DFT results

Within ωB97M-V//ωB97X-D3(BJ), gaseous NbF5(py) (name: pentafluoro(pyridine)niobium) is found to have a change in cation energy upon geometry optimization from the neutral structure of -0.33 eV and an energy change of the anion on relaxation from the neutral geometry of -0.52 eV.